First-principles data

Calculations on nitrogen on the oxygen site with added hydrogen near the interface of a-Al2O3 on a-In3GaZn2O8 (in the amorphous In3GaZn2O8, 2.4 Å away from interface 1) with TASK (remark: one site in one model; a metastable level in HSE06; the glass itself may hold the carrier; the passivant doesn't stay bonded at the defect; includes a wider rearrangement of the stack; its depth differs with its charge; the same calculation in HSE06 missed its lab check) yield a transition level above valence band of amorphous In3GaZn2O8 (+5/+4) of 0.72 eV and a transition level above valence band of amorphous In3GaZn2O8 (+4/+3) of 0.74 eV.